DFT-PBEsol predicts that VCuKN2 (P-4m2) (-1% uniaxial strain along [110]) has a DOS within ~0.2 eV of EF of 0.406 states/eV per atom, a spin polarisation of the electronic states near the Fermi level of 27.12 %, a largest atomic spin magnetic moment of 0.739 μ_B, a strain-induced change in total energy of 1.103 meV per atom and a uniaxial stress σ (positive in tension) of -2.216 GPa.